Calculated properties

crystal  symmetry  method  remark  result
tetragonal Zr2Ni9In  P4/mmm  r²SCAN  -  electric field gradient (EFG) Vzz at zirconium nuclei 0.96 ×10²¹ V/m²; quadrupole asymmetry parameter for zirconium 0.00; absolute value of the nuclear quadrupole coupling constant of zirconium 4.10 MHz; highest-frequency Zr NQR line 1.23 MHz; electric field gradient (EFG) Vzz at indium nuclei -0.15 ×10²¹ V/m²; quadrupole asymmetry parameter for indium 0.00
triclinic PbAs2I8  P-1  r2SCAN+rVV10  -  electric field gradient (EFG) Vzz at lead nuclei 12.7 ×10²¹ V/m²; quadrupole asymmetry parameter for lead 0.55; electric field gradient (EFG) Vzz at arsenic nuclei -9.43 ×10²¹ V/m²; quadrupole asymmetry parameter for arsenic 0.83; absolute value of the nuclear quadrupole coupling constant of arsenic 70.9 MHz; highest-frequency As NQR line 39.3 MHz
orthorhombic Ca3Sn5  Cmcm  r²SCAN  -  Ca 3d partial density of states at the Fermi level per eV per Ca atom 0.29; Sn 5s partial density of states at the Fermi level per eV per Sn atom 0.033; Sn 5p partial density of states at the Fermi level per eV per Sn atom 0.33
KFeBP2O8(OH)  P21/c  HSE  -  calculated minimum direct band gap 4.19 eV
monoclinic C14H11N3S  C2  r2SCAN+rVV10  -  ΔHf 0.04 eV per atom
TaMoS4  Pm  r2SCAN+rVV10  -  absolute value of the nuclear quadrupole coupling constant of molybdenum 3.48 MHz; highest-frequency Mo NQR line 1.04 MHz
monoclinic Na2CrU2Se6  C2/m  r2SCAN+rVV10  -  absolute value of the spin moment μS at the Cr site (SOC included) 3.36 Bohr magnetons; absolute value of the spin moment μS at the U site (SOC included) 2.02 Bohr magnetons; total ms (with SOC) 7.77 μB per formula unit
orthorhombic Sc2PtSi3  Fmmm  r²SCAN  metallic, and in good metals electrons carry most of the heat  ratio of bulk modulus to shear modulus 1.88; longitudinal elastic wave velocity (vl) 5.96 km s⁻¹; transverse sound velocity 3.32 km s⁻¹; average elastic wave velocity vm 3.70 km s⁻¹; ΘD 426 K; minimum phonon thermal conductivity 1.0 W/m-K
LiZn5F12  Cmmm  r²SCAN  -  Zn 3d partial density of states at the Fermi level per eV per Zn atom 0.41; F 2p partial density of states at the Fermi level per eV per F atom 0.28
tetragonal Sr5Zn2Al  I4/mcm  r²SCAN  -  mean Sr Bader volume 26.3 Å³; mean Zn Bader volume 43.2 Å³; mean Al Bader volume 73.3 Å³
cubic Sc2CoPt  Fm-3m  r²SCAN  -  unscreened free-electron (Drude) plasma energy 4.30 eV; first (lowest) plasmon energy 12.26 eV; quasi-static Q_LSPR (−ε1/ε2) at 633 nm 0.07; total solar absorptance of an opaque surface 48 %; daylight transmittance of a 10 nm film 32 %; average interband dielectric loss factor ε″ over the 800–2500 nm band 24
tetragonal Sr2CoAuN  P4/mmm  r²SCAN  -  average Bader charge of Sr 1.36 e; average Bader charge of Co 0.11 e; average Bader charge of Au -1.29 e; average Bader charge of N -1.55 e
cubic La4ON3  Pm-3m  r²SCAN  -  imaginary dielectric function ε2 (interband only) at 0.5 eV 4.6; imaginary dielectric function ε2 (interband only) at 0.75 eV 0.94; imaginary dielectric function ε2 (interband only) at 1 eV 0.40; imaginary dielectric function ε2 (interband only) at 1.25 eV 0.28; imaginary dielectric function ε2 (interband only) at 1.5 eV 0.28; imaginary dielectric function ε2 (interband only) at 2 eV 2.4
orthorhombic Mg2PaN3  Immm  r²SCAN  -  electron effective mass 2.00 m_0
trigonal BiScTeO6  P-31c  r²SCAN  -  average Bader charge of Bi 2.11 e; average Bader charge of Sc 2.12 e; average Bader charge of Te 3.43 e; average Bader charge of O -1.28 e
monoclinic Rb2CdP2O7  P21/c  r²SCAN  -  first-order pressure coefficient of the electronic gap 83.0 meV/GPa; calculated band gap volume deformation potential -2.82 eV; calculated direct-gap volume deformation potential aV -3.22 eV; bulk modulus B 34.0 GPa